Calculated properties

When HgCdSeTe (space group R3m, No. 160) is calculated with DFT-PBE, the volume is 33.7 Å³ per atom.